compound  space group  theory  G-modulus [GPa]  modulus of elasticity in tension [GPa]
calcium molybdenum boride (CaMo2B6)  R-3m, #166  DFT-PBE  202.1  461
lithium silver antimonide (Li2AgSb)  F-43m, #216  r²SCAN+rVV10  25  65
ErOsSi  Pnma  DFT-PBE  58.2  155
YCrF6  R-3  DFT (r2SCAN)  22  39
sodium zinc tungsten oxide (Na2ZnWO5)  P4/nmm, #129  DFT (r2SCAN)  29.2  78
cesium gold sulfide (CsAuS3)  C2/c, #15  r²SCAN+rVV10  8  21
cesium sodium tin oxide (CsNaSnO3)  Cmcm, #63  DFT (r2SCAN)  20  55
BaGeB2O6  P1, #1  DFT (r2SCAN)  48.2  121